SiO2(101) (α-cristobalite, single SiOH: 4.9 nm⁻²), surface O atom (bonded to Si, and to Ir of the adsorbate; 0.4 Å below the adsorbate-free surface's top heavy atom) beside the adsorbed product of the step O-H* + Ir(MeCp)(chd) → O-Ir(chd)* + MeCpH (chd = 1,3-cyclohexadiene), coverage 0.61 per nm² by r2SCAN+rVV10 (remark: the product may have lower forms) => bond length O-Si 1.62 Å, bond length O-Ir (to the adsorbate) 1.92 Å